According to rev-vdW-DF2, RhCl3 adsorbed on a MnP-type RhSi(011) slab (axes b < a < c), Si-terminated and precovered with 20.2 Rh per nm² (slab cell with a surface area of 1.58 nm²) (remark: an adsorbed state may be short-lived; it may split as it lands) has a shortest Rh_ads–Rh_surf distance of 2.53 Å, a minimum adsorbate–surface Cl–Rh distance of 2.31 Å and a longest rhodium-chlorine bond length in the adsorbate of 2.52 Å.
According to rev-vdW-DF2, Rh(EtCp)(chd) adsorbed on Rh(211) precovered with 7.3 CO per nm² (1.78 nm² cell, chd: 1,3-cyclohexadiene) has a shortest Rh_ads–Rh_surf distance of 2.62 Å, a minimum adsorbate–surface C–Rh distance of 2.16 Å, a longest C-C bond length in the adsorbate of 1.54 Å and a longest rhodium-carbon bond length in the adsorbate of 2.53 Å.